DFT results

When S solute at the bcc Mo Σ3 (110) twist boundary (areal solute density 1.19 atoms/nm²) is calculated with RPBE (remark: the same calculation in r2SCAN missed its lab check), the segregation energy at the most stable site, relative to the most stable site in bulk Mo (negative = bound) is -0.52 eV.